{"formula": "Ba4ZrNb9O18", "sg": "I4/mmm", "xc": "r2SCAN meta-GGA", "volume [Å³/atom]": 14}
{"formula": "LaAuO3", "sg": "P2_1/c", "case": "(11-1) surface plane", "xc": "r2SCAN meta-GGA", "surface energy [J/m2]": 0.7}
{"formula": "LuInO3", "sg": "Ibca", "case": "temperature: 300", "xc": "r2SCAN meta-GGA", "lattice thermal conductivity along c at 300 K by the Boltzmann equation in r2SCAN [W/(m K)]": 9.73, "rise in the lattice thermal conductivity in r2SCAN at 300 K with one isotope of each element [%]": 0.03}
{"formula": "Cd3Te2Se", "sg": "Cc", "xc": "strained cells' levels (r2SCAN, without spin-orbit coupling)", "holes' deformation potential [eV]": 1.9}